Relaxed structures from a DFT study of these cases, among others:
- a bilayer of ZrSSe (S-Zr-Se from the bottom) on SnSe2 in AbC AcB stacking; sites lettered from the bottom, anions in capitals, strained to a common lattice
- a bilayer of ZrSSe (S-Zr-Se from the bottom) on SnSe2 in AbC BaC stacking; sites lettered from the bottom, anions in capitals, strained to a common lattice
- a bilayer of ZrSSe (S-Zr-Se from the bottom) on SnSe2 midway between AbC AcB and AbC BaC stacking; sites lettered from the bottom, anions in capitals, strained to a common lattice
- a bilayer of ZrSSe (S-Zr-Se from the bottom) on SnSe2 in AbC CbA stacking; sites lettered from the bottom, anions in capitals, strained to a common lattice
- a bilayer of ZrSSe (S-Zr-Se from the bottom) on SnSe2 sliding from AbC AcB to AbC BaC stacking; sites lettered from the bottom, anions in capitals, strained to a common lattice
- a bilayer of ZrSSe (S-Zr-Se from the bottom) on SnSe2 with its upper layer shifted 1/6 of the cell's long diagonal from AbC CbA stacking; sites lettered from the bottom, anions in capitals, strained to a common lattice
- a bilayer of ZrSSe (S-Zr-Se from the bottom) on SnSe2 with its upper layer shifted 5/12 of the cell's long diagonal from AbC CbA stacking; sites lettered from the bottom, anions in capitals, strained to a common lattice
- a bilayer of ZrSSe (S-Zr-Se from the bottom) on SnSe2 with its upper layer shifted 7/12 of the cell's long diagonal from AbC CbA stacking; sites lettered from the bottom, anions in capitals, strained to a common lattice

They can include metastable forms, forms that only their symmetry keeps from distorting, and reference structures, such as a clean host or a free molecule. Many lattices were held, and may come from another functional.

A free-standing sheet (1 S, 1 Se and 1 Zr atoms), relaxed in r2SCAN+rVV10:
3
Lattice="3.2676 -1.8866 0 3.2676 1.8866 0 0 0 18" pbc="T T F"
S 0 0 7.515
Zr 2.178 0 8.883
Se 4.357 0 10.486

A free-standing sheet (1 S, 3 Se, 1 Sn and 1 Zr atoms), relaxed in r2SCAN+rVV10:
6
Lattice="3.2676 -1.8866 0 3.2676 1.8866 0 0 0 24" pbc="T T F"
Se 0 0 7.072
Sn 2.178 0 8.666
Se 4.357 0 10.262
S 4.357 0 13.955
Zr 2.178 0 15.324
Se 0 0 16.926

A free-standing sheet (1 S, 3 Se, 1 Sn and 1 Zr atoms), relaxed in r2SCAN+rVV10 with the layers' lateral shift held:
6
Lattice="3.2676 -1.8866 0 3.2676 1.8866 0 0 0 24" pbc="T T F"
Se 0.007 0 7.196
Sn 2.182 0 8.789
Se 4.347 0 10.385
S 5.45 0 13.832
Zr 3.263 0 15.2
Se 1.09 0 16.803

A free-standing sheet (1 S, 3 Se, 1 Sn and 1 Zr atoms), relaxed in r2SCAN+rVV10:
6
Lattice="3.2676 -1.8866 0 3.2676 1.8866 0 0 0 24" pbc="T T F"
Se 0 0 7.342
Sn 2.178 0 8.936
Se 4.357 0 10.53
S 0 0 13.686
Zr 4.357 0 15.054
Se 2.178 0 16.657

A free-standing sheet (1 S, 3 Se, 1 Sn and 1 Zr atoms), relaxed in r2SCAN+rVV10 with the layers' lateral shift held:
6
Lattice="3.2676 -1.8866 0 3.2676 1.8866 0 0 0 24" pbc="T T F"
Se 6.531 0 7.32
Sn 2.176 0 8.914
Se 4.363 0 10.508
S 0.543 0 13.708
Zr 4.904 0 15.076
Se 2.722 0 16.679

A free-standing sheet (1 S, 3 Se, 1 Sn and 1 Zr atoms), relaxed in r2SCAN+rVV10 with the layers' lateral shift held:
6
Lattice="3.2676 -1.8866 0 3.2676 1.8866 0 0 0 24" pbc="T T F"
Se 6.533 0 7.311
Sn 2.177 0 8.905
Se 4.36 0 10.5
S 1.089 0 13.716
Zr 5.447 0 15.085
Se 3.266 0 16.688

A free-standing sheet (1 S, 3 Se, 1 Sn and 1 Zr atoms), relaxed in r2SCAN+rVV10 with the layers' lateral shift held:
6
Lattice="3.2676 -1.8866 0 3.2676 1.8866 0 0 0 24" pbc="T T F"
Se 0.001 0 7.346
Sn 2.179 0 8.939
Se 4.356 0 10.533
S 1.635 0 13.682
Zr 5.991 0 15.051
Se 3.811 0 16.654

A free-standing sheet (1 S, 3 Se, 1 Sn and 1 Zr atoms), relaxed in r2SCAN+rVV10:
6
Lattice="3.2676 -1.8866 0 3.2676 1.8866 0 0 0 24" pbc="T T F"
Se 0 0 7.377
Sn 2.178 0 8.97
Se 4.357 0 10.565
S 2.178 0 13.65
Zr 0 0 15.02
Se 4.357 0 16.623

A free-standing sheet (1 S, 3 Se, 1 Sn and 1 Zr atoms), relaxed in r2SCAN+rVV10 with the layers' lateral shift held:
6
Lattice="3.2676 -1.8866 0 3.2676 1.8866 0 0 0 24" pbc="T T F"
Se 6.53 0 7.2
Sn 2.175 0 8.794
Se 4.365 0 10.39
S 3.264 0 13.827
Zr 1.092 0 15.196
Se 5.447 0 16.798

A free-standing sheet (2 Se and 1 Sn atoms), relaxed in rev-vdW-DF2:
3
Lattice="3.2667 -1.886 0 3.2667 1.886 0 0 0 18" pbc="T T F"
Se 0 0 7.375
Sn 2.178 0 9
Se 4.356 0 10.625

A free-standing sheet (1 S, 1 Se and 1 Zr atoms), relaxed in rev-vdW-DF2:
3
Lattice="3.2667 -1.886 0 3.2667 1.886 0 0 0 18" pbc="T T F"
S 0 0 7.507
Zr 2.178 0 8.875
Se 4.356 0 10.495

A free-standing sheet (1 S, 3 Se, 1 Sn and 1 Zr atoms), relaxed in rev-vdW-DF2:
6
Lattice="3.2667 -1.886 0 3.2667 1.886 0 0 0 24" pbc="T T F"
Se 0 0 7.088
Sn 2.178 0 8.714
Se 4.356 0 10.343
S 4.356 0 13.92
Zr 2.178 0 15.291
Se 0 0 16.91

A free-standing sheet (1 S, 3 Se, 1 Sn and 1 Zr atoms), relaxed in rev-vdW-DF2 with the layers' lateral shift held:
6
Lattice="3.2667 -1.886 0 3.2667 1.886 0 0 0 24" pbc="T T F"
Se 0.009 0 7.206
Sn 2.182 0 8.832
Se 4.343 0 10.461
S 5.449 0 13.802
Zr 3.261 0 15.173
Se 1.09 0 16.792

A free-standing sheet (1 S, 3 Se, 1 Sn and 1 Zr atoms), relaxed in rev-vdW-DF2:
6
Lattice="3.2667 -1.886 0 3.2667 1.886 0 0 0 24" pbc="T T F"
Se 0 0 7.35
Sn 2.178 0 8.975
Se 4.356 0 10.602
S 0 0 13.659
Zr 4.356 0 15.03
Se 2.178 0 16.65

A free-standing sheet (1 S, 3 Se, 1 Sn and 1 Zr atoms), relaxed in rev-vdW-DF2 with the layers' lateral shift held:
6
Lattice="3.2667 -1.886 0 3.2667 1.886 0 0 0 24" pbc="T T F"
Se 6.529 0 7.329
Sn 2.175 0 8.955
Se 4.363 0 10.582
S 0.542 0 13.68
Zr 4.904 0 15.051
Se 2.72 0 16.671

A free-standing sheet (1 S, 3 Se, 1 Sn and 1 Zr atoms), relaxed in rev-vdW-DF2 with the layers' lateral shift held:
6
Lattice="3.2667 -1.886 0 3.2667 1.886 0 0 0 24" pbc="T T F"
Se 6.53 0 7.322
Sn 2.176 0 8.947
Se 4.36 0 10.575
S 1.088 0 13.687
Zr 5.448 0 15.059
Se 3.264 0 16.678

A free-standing sheet (1 S, 3 Se, 1 Sn and 1 Zr atoms), relaxed in rev-vdW-DF2 with the layers' lateral shift held:
6
Lattice="3.2667 -1.886 0 3.2667 1.886 0 0 0 24" pbc="T T F"
Se 0.001 0 7.353
Sn 2.178 0 8.978
Se 4.354 0 10.606
S 1.634 0 13.655
Zr 5.99 0 15.028
Se 3.809 0 16.647

A free-standing sheet (1 S, 3 Se, 1 Sn and 1 Zr atoms), relaxed in rev-vdW-DF2:
6
Lattice="3.2667 -1.886 0 3.2667 1.886 0 0 0 24" pbc="T T F"
Se 0 0 7.384
Sn 2.178 0 9.009
Se 4.356 0 10.636
S 2.178 0 13.624
Zr 0 0 14.998
Se 4.356 0 16.617

A free-standing sheet (1 S, 3 Se, 1 Sn and 1 Zr atoms), relaxed in rev-vdW-DF2 with the layers' lateral shift held:
6
Lattice="3.2667 -1.886 0 3.2667 1.886 0 0 0 24" pbc="T T F"
Se 6.527 0 7.213
Sn 2.174 0 8.839
Se 4.366 0 10.468
S 3.263 0 13.795
Zr 1.092 0 15.167
Se 5.445 0 16.786

A free-standing sheet (2 Se and 1 Sn atoms), relaxed in optB86b-vdW:
3
Lattice="3.2615 -1.883 0 3.2615 1.883 0 0 0 18" pbc="T T F"
Se 0 0 7.375
Sn 2.174 0 9
Se 4.349 0 10.625

A free-standing sheet (1 S, 1 Se and 1 Zr atoms), relaxed in optB86b-vdW:
3
Lattice="3.2615 -1.883 0 3.2615 1.883 0 0 0 18" pbc="T T F"
S 0 0 7.504
Zr 2.174 0 8.876
Se 4.349 0 10.498

A free-standing sheet (1 S, 3 Se, 1 Sn and 1 Zr atoms), relaxed in optB86b-vdW:
6
Lattice="3.2615 -1.883 0 3.2615 1.883 0 0 0 24" pbc="T T F"
Se 0 0 7.086
Sn 2.174 0 8.712
Se 4.349 0 10.341
S 4.349 0 13.917
Zr 2.174 0 15.291
Se 0 0 16.912

A free-standing sheet (1 S, 3 Se, 1 Sn and 1 Zr atoms), relaxed in optB86b-vdW with the layers' lateral shift held:
6
Lattice="3.2615 -1.883 0 3.2615 1.883 0 0 0 24" pbc="T T F"
Se 0.009 0 7.203
Sn 2.178 0 8.829
Se 4.336 0 10.458
S 5.441 0 13.8
Zr 3.256 0 15.174
Se 1.088 0 16.795

A free-standing sheet (1 S, 3 Se, 1 Sn and 1 Zr atoms), relaxed in optB86b-vdW:
6
Lattice="3.2615 -1.883 0 3.2615 1.883 0 0 0 24" pbc="T T F"
Se 0 0 7.345
Sn 2.174 0 8.971
Se 4.349 0 10.597
S 0 0 13.659
Zr 4.349 0 15.033
Se 2.174 0 16.654

A free-standing sheet (1 S, 3 Se, 1 Sn and 1 Zr atoms), relaxed in optB86b-vdW with the layers' lateral shift held:
6
Lattice="3.2615 -1.883 0 3.2615 1.883 0 0 0 24" pbc="T T F"
Se 6.518 0 7.323
Sn 2.172 0 8.949
Se 4.356 0 10.576
S 0.542 0 13.68
Zr 4.896 0 15.054
Se 2.716 0 16.676

A free-standing sheet (1 S, 3 Se, 1 Sn and 1 Zr atoms), relaxed in optB86b-vdW with the layers' lateral shift held:
6
Lattice="3.2615 -1.883 0 3.2615 1.883 0 0 0 24" pbc="T T F"
Se 6.52 0 7.316
Sn 2.173 0 8.941
Se 4.353 0 10.569
S 1.086 0 13.687
Zr 5.439 0 15.062
Se 3.259 0 16.683

A free-standing sheet (1 S, 3 Se, 1 Sn and 1 Zr atoms), relaxed in optB86b-vdW with the layers' lateral shift held:
6
Lattice="3.2615 -1.883 0 3.2615 1.883 0 0 0 24" pbc="T T F"
Se 0.001 0 7.348
Sn 2.175 0 8.973
Se 4.347 0 10.601
S 1.632 0 13.654
Zr 5.98 0 15.03
Se 3.803 0 16.652

A free-standing sheet (1 S, 3 Se, 1 Sn and 1 Zr atoms), relaxed in optB86b-vdW:
6
Lattice="3.2615 -1.883 0 3.2615 1.883 0 0 0 24" pbc="T T F"
Se 0 0 7.378
Sn 2.174 0 9.003
Se 4.349 0 10.63
S 2.174 0 13.624
Zr 0 0 15.001
Se 4.349 0 16.623

A free-standing sheet (1 S, 3 Se, 1 Sn and 1 Zr atoms), relaxed in optB86b-vdW with the layers' lateral shift held:
6
Lattice="3.2615 -1.883 0 3.2615 1.883 0 0 0 24" pbc="T T F"
Se 6.516 0 7.209
Sn 2.171 0 8.835
Se 4.359 0 10.464
S 3.258 0 13.793
Zr 1.09 0 15.168
Se 5.437 0 16.789

A free-standing sheet (1 S, 1 Se and 1 Zr atoms), relaxed in LDA:
3
Lattice="3.2152 -1.8563 0 3.2152 1.8563 0 0 0 18" pbc="T T F"
S 0 0 7.519
Zr 2.143 0 8.877
Se 4.287 0 10.482

A free-standing sheet (1 S, 3 Se, 1 Sn and 1 Zr atoms), relaxed in LDA:
6
Lattice="3.2152 -1.8563 0 3.2152 1.8563 0 0 0 24" pbc="T T F"
Se 0 0 7.182
Sn 2.143 0 8.785
Se 4.287 0 10.393
S 4.287 0 13.851
Zr 2.143 0 15.214
Se 0 0 16.816

A free-standing sheet (1 S, 3 Se, 1 Sn and 1 Zr atoms), relaxed in LDA with the layers' lateral shift held:
6
Lattice="3.2152 -1.8563 0 3.2152 1.8563 0 0 0 24" pbc="T T F"
Se 0.007 0 7.303
Sn 2.147 0 8.907
Se 4.276 0 10.515
S 5.362 0 13.728
Zr 3.209 0 15.092
Se 1.074 0 16.694

A free-standing sheet (1 S, 3 Se, 1 Sn and 1 Zr atoms), relaxed in LDA:
6
Lattice="3.2152 -1.8563 0 3.2152 1.8563 0 0 0 24" pbc="T T F"
Se 0 0 7.45
Sn 2.143 0 9.053
Se 4.287 0 10.66
S 0 0 13.582
Zr 4.287 0 14.946
Se 2.143 0 16.549

A free-standing sheet (1 S, 3 Se, 1 Sn and 1 Zr atoms), relaxed in LDA with the layers' lateral shift held:
6
Lattice="3.2152 -1.8563 0 3.2152 1.8563 0 0 0 24" pbc="T T F"
Se 6.426 0 7.432
Sn 2.142 0 9.035
Se 4.293 0 10.642
S 0.534 0 13.6
Zr 4.828 0 14.964
Se 2.676 0 16.567

A free-standing sheet (1 S, 3 Se, 1 Sn and 1 Zr atoms), relaxed in LDA with the layers' lateral shift held:
6
Lattice="3.2152 -1.8563 0 3.2152 1.8563 0 0 0 24" pbc="T T F"
Se 6.427 0 7.428
Sn 2.142 0 9.03
Se 4.291 0 10.638
S 1.07 0 13.603
Zr 5.364 0 14.968
Se 3.211 0 16.571

A free-standing sheet (1 S, 3 Se, 1 Sn and 1 Zr atoms), relaxed in LDA with the layers' lateral shift held:
6
Lattice="3.2152 -1.8563 0 3.2152 1.8563 0 0 0 24" pbc="T T F"
Se 0 0 7.464
Sn 2.144 0 9.066
Se 4.286 0 10.674
S 1.608 0 13.566
Zr 5.897 0 14.933
Se 3.748 0 16.536

A free-standing sheet (1 S, 3 Se, 1 Sn and 1 Zr atoms), relaxed in LDA:
6
Lattice="3.2152 -1.8563 0 3.2152 1.8563 0 0 0 24" pbc="T T F"
Se 0 0 7.496
Sn 2.143 0 9.098
Se 4.287 0 10.704
S 2.143 0 13.534
Zr 0 0 14.902
Se 4.287 0 16.505

A free-standing sheet (1 S, 3 Se, 1 Sn and 1 Zr atoms), relaxed in LDA with the layers' lateral shift held:
6
Lattice="3.2152 -1.8563 0 3.2152 1.8563 0 0 0 24" pbc="T T F"
Se 6.425 0 7.313
Sn 2.14 0 8.916
Se 4.295 0 10.525
S 3.212 0 13.718
Zr 1.075 0 15.082
Se 5.358 0 16.685

A free-standing sheet (1 S, 3 Se, 1 Sn and 1 Zr atoms), relaxed in r2SCAN+rVV10 with the layers' lateral shift held:
6
Lattice="3.2676 -1.8866 0 3.2676 1.8866 0 0 0 24" pbc="T T F"
Se 3.266 1.88 7.263
Sn 2.178 -0.003 8.857
Se 4.359 0.01 10.453
S 1.089 0.468 13.765
Zr 5.447 0.474 15.134
Se 3.267 0.473 16.736
